1. pristine C54 TiSi<sub>2</sub>(001), surface Ti atom (bonded to 10 Si; 2.1 Å below the surface's top heavy atom; one of 4 alike): r²SCAN on r²SCAN+rVV10 geometries (remark: the thin slab distorts; the surface is metastable, as it has a lower form) Ti Bader charge (ground state) 1.24 e, QTAIM charge of Ti in the presence of the core hole, including the hole's charge 0.82 e
2. TiN(111), with a full layer of O in the places of the next N, and H on one O in three, surface Ti atom (bonded to 3 O, and to O of the adsorbate; 0.7 Å above the adsorbate-free surface's top heavy atom) beside reacted N2O (split into N2 (with no bond to the surface) and O (on Ti)), coverage 1.08 per nm²: r²SCAN on r²SCAN+rVV10 geometries (remark: an idealized termination; other products may be lower) Ti Bader charge (ground state) 2.13 e, QTAIM charge of Ti in the presence of the core hole, including the hole's charge 1.86 e